crystal; symmetry; theory; bulk modulus [GPa]
intermetallic SrZn2Pd3; P6/mmm, #191; SevenNet-l3i5 (machine-learned potential); 95
Ba2AgAuSb2; P-6m2; DFT (PBEsol); 49
HgZn7Se8; P3m1; DFT (PBEsol); 63
CdZn4SSe4; R3m; DFT (PBEsol); 63